Calculated properties

Calculations on Ag2CuSn (space group Fm-3m, No. 225) with rVV10 yield a density of states within about 0.2 eV of the Fermi level of 0.232 states/eV per atom and a mean Fermi velocity of 11.27 10⁵ m/s. With DFT (PBE), we obtain for fluorite-type PtGa2 (space group Fm-3m) a density of states within about 0.2 eV of the Fermi level of 0.417 states/eV per atom and a mean Fermi velocity of 9.905 10⁵ m/s. With revPBE, we obtain for GeMoSi3W (space group Cm, No. 8) (+3% biaxial strain in the (001) plane, other dimensions held) a density of states within about 0.2 eV of the Fermi level of 0.148 states/eV per atom. With DFT (PBEsol), we obtain for Hf3InN4 (space group Pm-3m) a density of states within about 0.2 eV of the Fermi level of 0.316 states/eV per atom. With DFT (PBE), we obtain for CsCl-type ErZn (-1% uniaxial strain along [110]) a density of states within about 0.2 eV of the Fermi level of 7.950 states/eV per atom, a mean Fermi velocity of 0.467 10⁵ m/s, a spin polarisation near the Fermi level of -92.29 % and a largest spin moment on one atom of 2.405 μB. Calculations on CIn2O (space group P4/mmm, No. 123) (-2% biaxial strain in the (001) plane) with DFT (PBE) (remark: doubtful) yield a density of states within about 0.2 eV of the Fermi level of 0.157 states/eV per atom. Calculations on ZrPtSb2Cl2 (space group P2/m) (on the lattice of ZrPtAs2Cl2) with DFT (r2SCAN) (remark: doubtful) yield a density of states within about 0.2 eV of the Fermi level of 0.223 states/eV per atom. Calculations on AlBNSb (space group P3m1, No. 156) (on the lattice of AlBNAs) with r2SCAN+rVV10 yield a density of states within about 0.2 eV of the Fermi level of 0.278 states/eV per atom. Calculations on SrHfNi2Sb2 (space group R3m) with MS2 yield a density of states within about 0.2 eV of the Fermi level of 0.243 states/eV per atom. Calculations on Ga4N (space group Pm-3m, No. 221) with DFT (LDA) yield a density of states within about 0.2 eV of the Fermi level of 0.474 states/eV per atom. With DFT (PBEsol), we obtain for CoPdNi2 (space group Pmm2) (+1.2% biaxial strain in the (010) plane) a density of states within about 0.2 eV of the Fermi level of 1.443 states/eV per atom, a mean Fermi velocity of 2.069 10⁵ m/s, a spin polarisation near the Fermi level of -78.47 %, a largest spin moment on one atom of 1.818 μB, an energy relative to the unstrained cell of 3.716 meV/atom and a mean in-plane stress, positive in tension of 4.138 GPa. Calculations on lanthanum vanadite (space group Pm-3m, No. 221) (at 2 GPa) with DFT (PBEsol) yield a density of states within about 0.2 eV of the Fermi level of 0.518 states/eV per atom, a spin polarisation near the Fermi level of 5.23 % and a largest spin moment on one atom of 0.108 μB. Experiment gives LaVO3 (phase not stated) at ambient pressure an ordered moment of 1.31 μB (for V, 4.2 K). Calculations on NiPtTe2 (space group R3m, No. 160) (+1.6% biaxial strain in the (0001) plane) with DFT (PBEsol) yield a density of states within about 0.2 eV of the Fermi level of 0.521 states/eV per atom, a mean Fermi velocity of 6.740 10⁵ m/s, an energy relative to the unstrained cell of 5.045 meV/atom and a mean in-plane stress, positive in tension of 2.453 GPa. With DFT (PBEsol), we obtain for C5Nb3Ta2 (space group C2/m, No. 12) a density of states within about 0.2 eV of the Fermi level of 0.340 states/eV per atom. With RPBE, we obtain for MnFeNi2 (space group Pmmm) (+1% biaxial strain in the (100) plane) a density of states within about 0.2 eV of the Fermi level of 0.797 states/eV per atom, a spin polarisation near the Fermi level of -49.26 % and a largest spin moment on one atom of 3.288 μB. Calculations on Li2VOsO6 (space group R3) with DFT (PBE) yield a density of states within about 0.2 eV of the Fermi level of 0.563 states/eV per atom.